Within HSE, Al on Ge's site in rutile GeO2 in P42/mnm (remark: shallow levels aren't counted) is found to have a highest thermodynamically stable charge state of 0 e and a most negative stable charge state of -1 e.
Within r²SCAN, the (110) surface of MgCu4In in F-43m (ending in 2 Cu over MgCu2In) is found to have a vacuum work function of 4.17 eV.
Within r²SCAN, a random solid solution of Y0.767Sc0.233S in Fm-3m is found to have a mean nearest-neighbor Sc–S bond distance of 2.67 Å and a mean nearest-neighbor Y–S bond distance of 2.75 Å.
Within r2SCAN with HSE06 band edges, interstitial O in BaSi(PO4)2 in C2/m (in the growth that favours it most) (remark: further charges may be stable) is found to have a formation energy in the +2 charge state with the Fermi level at the valence band maximum of 2.97 eV, a formation energy in the +1 charge state with the Fermi level at the valence band maximum of 2.02 eV, a formation energy in the 0 charge state with the Fermi level at the valence band maximum of 3.30 eV, a formation energy in the -1 charge state with the Fermi level at the valence band maximum of 6.65 eV and a formation energy in the -2 charge state with the Fermi level at the valence band maximum of 9.98 eV.
Within HSE, the Mg-P pair (Mg_{Si}–P_{C}) in 4H-silicon carbide (remark: shallow levels aren't counted) is found to have a highest thermodynamically stable charge state of 2 e and a most negative stable charge state of -1 e.
Within r2SCAN+U, the (021) surface of Cu2NiO4 in C2/c (ending in half a plane of O over half a plane of Cu, half a plane of O and O) is found to have a surface energy of 1.04 J m⁻².
Within r²SCAN, the (10-11) facet of InSc2Se in P63/mmc (outermost layer In, subsurface Sc and Se) is found to have a vacuum work function of 3.40 eV.
Within r²SCAN, the (40-1) facet of Ga4MgO7 in C2/c (outermost layer Ga4MgO7, subsurface Ga4MgO7, from the bulk band edges) is found to have an electron affinity (EA) of 4.46 eV.
A random solid solution of CaTi0.75V0.25O3 in Pnma was studied in r2SCAN+U, where its mean atomic volume equals 11.1 Å^3/atom.
A dilute In impurity in η-AuSn4 in Ccce was studied in r²SCAN (remark: it replaces Sn; with a chemical potential of 0.0 eV for the replaced atom), where its heat of solution with respect to the pure elemental solute equals -0.30 eV.
Mg-site Tb in BeMgP4Si2 in I-4 was studied in r2SCAN with HSE06 band edges (remark: 4f levels left out), where its (1+/0) level relative to the valence band maximum equals 1.93 eV and its (1+/0) level's depth below the conduction band minimum equals 0.05 eV.
Within r2SCAN with HSE06 band edges, the Pt self-interstitial in I6Li2O18Pt in P3 (remark: further charges may be stable) is found to have a (4+/2+) level relative to the valence band maximum of 0.89 eV, a (4+/2+) level's depth below the conduction band minimum of 2.65 eV, a (2+/1+) level relative to the valence band maximum of 2.02 eV, a (2+/1+) level's depth below the conduction band minimum of 1.52 eV, a (1+/0) level relative to the valence band maximum of 2.57 eV and a (1+/0) level's depth below the conduction band minimum of 0.96 eV.